{"formula": "bond-breaking step H2O2* → OOH* + hydrogen adatom on molybdenum (110) with a preadsorbed PF3 density of 3.6 nm⁻²", "case": "1.12 nm² cell", "xc": "r2SCAN+rVV10//rev-vdW-DF2", "remark": "the same calculation in rev-vdW-DF2 missed its lab check on clean surfaces' barriers; only an estimate, as no saddle converged; a reactant or product has no intact minimum; the clean surface's value is doubtful", "energy of the transition state less that on the clean surface, both relative to the gas [eV]": -0.15}